rhombohedral KYTe2 (R-3m)
functional: r2SCAN
V/N: 36 Å³ per atom